adsorbed CH2C(O)CHC(CH)O on Rh(111) with preadsorbed O at 6.0 atoms/nm², 1.01 nm² surface supercell | optB88-vdW//rev-vdW-DF2 (remark: the same calculation in rev-vdW-DF2 missed its lab check on clean surfaces) | formation energy referenced to gas-phase CH4, H2O and H2: 6.51 eV | ΔΔE_ads vs. clean surface (positive = weaker binding): 1.04 eV
CCHCHCHCC* on Al-terminated Al3Ti(110) | rev-vdW-DF2 (remark: this method missed its lab check) | formation energy ΔE_f with respect to gaseous CH4 and H2: 8.13 eV
interstitial O in amorphous In-Ga oxide (In:Ga = 2:1), at a site where it rests at charge 0 as a peroxide ion, with O bonded to Ga at 2.14 Å, In at 2.24 Å, In at 2.44 Å, and O bonded to Ga at 2.05 Å, In at 2.23 Å, In at 2.40 Å, In at 2.63 Å, Fermi level at the conduction band minimum, against ½O2 | HSE06 (relaxed in HSE06) (remark: a learned potential made the glass; not checked against measurements, and a related check on crystals missed; one site in one model) | E_f (q = 0): 1.28 eV | E_f (q = -1): 0.32 eV | E_f (q = -2): -1.22 eV
SiH2Br* on Si-terminated TaSi2(10-12) | rev-vdW-DF2 (remark: this method missed its lab check) | formation energy referenced to gas-phase SiH4, HBr and H2: -1.82 eV
cyclo[C(CH2CH3)CH2CH2CH2CH2] adsorbed on the Ni-terminated (100) surface of δ-Ni2Si (lattice axes b < a < c) | rev-vdW-DF2 (remark: this method missed its lab check) | formation energy ΔE_f with respect to gaseous CH4 and H2: 4.38 eV
single N-for-O substitution in amorphous-phase InGaZnO4, Fermi level at the conduction band edge, reference states ½N2 and ½O2, oxygen site with original nearest neighbors Ga (2.02 Å) and In (2.11, 2.16, 2.29 Å) | HISS (remark: a learned potential made the glass; not checked against measurements, and a related check on crystals missed; a single hole may be bound too weakly; one site in one model) | E_f (q = 0): 5.25 eV
adsorbed CCHO on Mo(321) | RPBE//rev-vdW-DF2 (remark: the same calculation in rev-vdW-DF2 missed its lab check) | formation energy referenced to gas-phase CH4, H2O and H2: 1.87 eV
CCH2CHC adsorbed on Ir(211) precovered with 3.7 O per nm², 1.09 nm² cell | optB88-vdW//rev-vdW-DF2 (remark: the same calculation in rev-vdW-DF2 missed its lab check on clean surfaces) | formation energy ΔE_f with respect to gaseous CH4 and H2: 4.11 eV | ΔΔE_ads vs. clean surface (positive = weaker binding): 0.75 eV
interstitial hydrogen near the interface between amorphous Al2O3 and the underlying amorphous In3GaZn2O8, host a-In3GaZn2O8, depth from interface 1: 2.8 Å, bonded neighbors: 1 O at q = +1, 1 In and 1 Zn at q = -1, Fermi level: VBM of a-In3GaZn2O8, reservoir: H2 molecules | HSE (remark: one site in one model; not checked against measurements) | E_f (q = 0): 2.28 eV | E_f (q = -1): 3.55 eV
Cl_O in amorphous In-Ga-Zn-O (In:Ga:Zn = 4:1:1), Fermi level at the conduction band edge, reference states ½Cl2 and ½O2, oxygen site with original nearest neighbors Zn (2.02 Å) and In (2.16, 2.16, 2.39 Å) | HSE06 (relaxed in HSE06) (remark: a learned potential made the glass; not checked against measurements; one site in one model) | E_f (q = +1): 1.14 eV | E_f (q = -1): 2.93 eV
SiC on Si-terminated tetragonal WSi2(112) | optB88-vdW//rev-vdW-DF2 (remark: the same calculation in rev-vdW-DF2 missed its lab check; the surface itself rearranges) | formation energy referenced to gas-phase CH4, SiH4 and H2: 1.34 eV
N_O in amorphous In-Ga-Zn-O (In:Ga:Zn = 5:1:6), E_F at the CB minimum, chemical potentials set to half the N2 and O2 energies, oxygen site previously 1.83 Å from Ga, 1.90 Å from Zn and 2.20 Å from In | HISS (remark: a learned potential made the glass; not checked against measurements, and a related check on crystals missed; one site in one model) | E_f (q = +1): 4.88 eV | E_f (q = -1): 4.22 eV
AlHCp adsorbed on Al/Ir-terminated IrAl(110) | rev-vdW-DF2 (remark: this method missed its lab check) | formation energy, ΔE_form, using solid Al, CH4 gas and H2 gas as references: 3.13 eV
peroxide defect formed by hole self-trapping (charge state +2) in amorphous In-Ga-Zn-O (In:Ga:Zn = 1:3:2), on atoms within a few Å of an O site at the top of the valence band, originally bonded to Zn at 1.93 Å, Zn at 2.07 Å, In at 2.09 Å, Zn at 2.14 Å, Fermi level at the conduction band minimum, against the perfect film | HISS (remark: a learned potential made the glass; not checked against measurements, and a related check on crystals missed; one site in one model) | E_f (q = +2): 5.43 eV
missing O atom near the interface of amorphous ZrO2 with amorphous Al2O3, depth 3.1 Å in a-ZrO2 from interface 2, site with 2 Zr bonds, Fermi level at the a-ZrO2 valence-band maximum, referenced to O2 molecules | r²SCAN (remark: one site in one model; not checked against measurements) | E_f (q = +1): 3.09 eV
CH3NCH* on TiSi2(131) (C54 phase, Si/Ti termination, cell with a < b < c) | r2SCAN+rVV10//rev-vdW-DF2 (remark: the same calculation in rev-vdW-DF2 missed its lab check) | formation energy referenced to gas-phase CH4, NH3 and H2: 1.50 eV
adsorbed CH3C(CH3)(O)NC(CH3)N on Cu(111) | rev-vdW-DF2 (remark: this method missed its lab check) | formation energy with CH4(g), NH3(g), H2O(g) and H2(g) as reference species: 5.58 eV
a-In-Ga-Zn-O (In:Ga:Zn = 1:1:2) containing an F_i defect, fluoride site at q = -1, bond lengths F–Zn 2.01 Å and F–In 2.16 Å, E_F at the CBM, referenced to ½F2 | HISS (remark: a learned potential made the glass; not checked against measurements; one site in one model) | E_f (q = -1): -4.19 eV
CH on Si-terminated tetragonal MoSi2(112) | optB88-vdW//rev-vdW-DF2 (remark: the same calculation in rev-vdW-DF2 missed its lab check; the surface itself rearranges) | formation energy ΔE_f with respect to gaseous CH4 and H2: 0.78 eV
SiH2CH2CHCH2* on Si-terminated NiSi2(111) | optB88-vdW//rev-vdW-DF2 (remark: the same calculation in rev-vdW-DF2 missed its lab check) | formation energy referenced to gas-phase CH4, SiH4 and H2: 1.55 eV
molecular O2 at an interstitial site in a-In-Zn-O (In:Zn atomic ratio 1:1), at a site beside a void where it rests at charge -1 as a superoxide ion, with O bonded to Zn at 1.99 Å, Zn at 2.09 Å, and O bonded to Zn at 2.32 Å, In at 2.41 Å, Fermi level at the conduction band minimum, against O2 gas | HSE (remark: a learned potential made the glass; not checked against measurements, and a related check on crystals missed; without dispersion; one site in one model) | E_f (q = -1): 1.37 eV
a-In-Ga-Zn-O (In:Ga:Zn = 4:2:3) containing an F_i defect, site where it relaxes to a fluoride ion in the -1 charge state, F coordinated to two In (2.23, 2.25 Å) and one Zn (2.49 Å), Fermi level at the CBM, referenced to ½F2 | HISS (remark: a learned potential made the glass; not checked against measurements; one site in one model) | E_f (q = -1): -3.06 eV
Al(CH3O)* on Al-terminated Al3Ta(110) | optB88-vdW//rev-vdW-DF2 (remark: the same calculation in rev-vdW-DF2 missed its lab check) | E_f (vs. Al(s), CH4(g), H2O(g), H2(g)): -0.04 eV
V_O+H complex in a-GaZnO with Ga:Zn = 1:1, site mean, E_F set to the CBM, μ values = ½E(O2) and ½E(H2) | r²SCAN (remark: a learned potential made the glass; not checked against measurements) | E_f (q = +1): 3.76 eV